Simulation summary

BaSrRhGe (R3m), Ca dopant on a Sr site (Ca_Sr), on 1 of 7 sublattice sites | PBEsol | substitution energy E_sub 0.0 eV
Ba2LaTaO6 (C2/m), Sc dopant on a Ta site (Sc_Ta), on 1 of 4 sublattice sites | r2SCAN | substitution energy E_sub 4.8 eV
NiAs-type AlAs (P63/mmc), Ta substituting for Al, 1 in 18 | LDA (remark: doubtful: it includes the strain energy of another functional's geometry) | substitution energy E_sub 0.6 eV
MnFe4Al3 (P4/mmm), Cd dopant on an Al site (Cd_Al) (8-fold site), on 1 of 12 sublattice sites | MACE-MPA-0 (machine-learned potential) | substitution energy E_sub 2.4 eV
AuSbTe2 (Cmmm), Bi dopant on a Te site (Bi_Te), on 1 of 16 sublattice sites | SG4 (remark: doubtful: it includes the strain energy of another functional's geometry) | substitution energy E_sub 0.1 eV
Sn3Pt2S8Se2 (P3m1), P substituting for S (site 5 of 8), 1 in 24 | TM (remark: doubtful: it includes the strain energy of another functional's geometry) | substitution energy E_sub 0.9 eV
rock-salt ZrN (Fm-3m), Re dopant on a Zr site (Re_Zr), on 1 of 16 sublattice sites | TM (remark: doubtful: it includes the strain energy of another functional's geometry) | substitution energy E_sub 5.2 eV
cotunnite HfO2, Ag dopant on a Hf site (Ag_Hf), on 1 of 8 sublattice sites | r²SCAN+D3(BJ) | substitution energy E_sub 13.2 eV
β-B3Si, Tl dopant on a Si site (Tl_Si) (site 1 of 2), on 1 of 16 sublattice sites | PBEsol (remark: doubtful: the cell isn't fully relaxed) | substitution energy E_sub 2.8 eV
In3NPAs (Cm), S dopant on a P site (S_P) (site 1 of 2), on 1 of 6 sublattice sites | PBEsol | substitution energy E_sub -0.4 eV
Pd3In (Pm-3m), Be substituting for Pd, 1 in 24 | SCAN+rVV10 (remark: doubtful: it includes the strain energy of another functional's geometry) | substitution energy E_sub -0.5 eV
Mg2Rh6C (Fm-3m), P dopant on a C site (P_C), on 1 of 4 sublattice sites | r²SCAN-L (remark: doubtful: it includes the strain energy of another functional's geometry) | substitution energy E_sub -1.0 eV